Computed values

Q: What does DFT (PBEsol) give for the (110) surface of rutile GeO₂ in No. 136 (t_film = 12.5 Å)?
A: The mean NN distance is 1.848 Å, the separation of the film's two opposite outermost atomic planes is 12.00 Å and the min. internuclear distance is 1.800 Å.

Q: What does DFT (PBE) give for the (11-20) surface of Hf₃ZrN₄ in No. 166 (t_film = 8.0 Å)?
A: The mean NN distance is 2.173 Å, the separation of the film's two opposite outermost atomic planes is 6.504 Å and the min. internuclear distance is 2.114 Å.

Q: What does DFT (PBEsol) give for the (100) surface of WP₂ in No. 12 (t_film = 3.7 Å)?
A: The mean NN distance is 2.422 Å, the separation of the film's two opposite outermost atomic planes is 1.919 Å and the min. internuclear distance is 2.417 Å.

Task: estimate the DFT (PBE) result for the (001) surface of alpha-PbF₂ in No. 62 (t_film = 11.5 Å).
Answer: mean NN distance 2.397 Å, separation of the film's two opposite outermost atomic planes 9.917 Å and min. internuclear distance 2.276 Å

Q: What does DFT (PBEsol) give for the (010) surface of W₂Mo in No. 69 (t_film = 8.9 Å)?
A: The mean NN distance is 2.662 Å, the separation of the film's two opposite outermost atomic planes is 6.539 Å and the min. internuclear distance is 2.654 Å.

Task: estimate the PBE+D3(BJ) result for an isolated sheet of BiSbSeTe₂ in No. 11 (number of layers: 2).
Answer: mean NN distance 2.981 Å, vertical distance between the top and bottom atoms 17.08 Å and mean interlayer distance 9.913 Å

Task: estimate the DFT (PBE) result for the (110) surface of CsCl-type PdCu (t_film = 10.7 Å).
Answer: mean NN distance 2.596 Å, separation of the film's two opposite outermost atomic planes 8.495 Å and min. internuclear distance 2.587 Å

Task: estimate the DFT (PBE) result for the (10-10) surface of TlSe in No. 194 (t_film = 9.0 Å).
Answer: mean NN distance 2.937 Å, separation of the film's two opposite outermost atomic planes 6.012 Å and min. internuclear distance 2.921 Å

Q: What does DFT (PBEsol) give for the (11-20) surface of FePd in No. 166 (t_film = 9.3 Å)?
A: The mean NN distance is 2.543 Å, the separation of the film's two opposite outermost atomic planes is 8.018 Å and the min. internuclear distance is 2.419 Å.

Task: estimate the DFT (PBE) result for the (010) surface of ZrTiO₄ in No. 7 (t_film = 10.0 Å).
Answer: mean NN distance 1.896 Å, separation of the film's two opposite outermost atomic planes 9.428 Å and min. internuclear distance 1.777 Å

Task: estimate the r2SCAN meta-GGA result for the (010) surface of Ge₂Sb₂Te₅ in No. 8 (t_film = 6.0 Å).
Answer: mean NN distance 2.755 Å, separation of the film's two opposite outermost atomic planes 3.446 Å and min. internuclear distance 2.690 Å

Task: estimate the DFT (PBE) result for the (11-20) surface of RbLaCl₄ in No. 166 (t_film = 10.2 Å).
Answer: mean NN distance 2.878 Å, separation of the film's two opposite outermost atomic planes 8.307 Å and min. internuclear distance 2.730 Å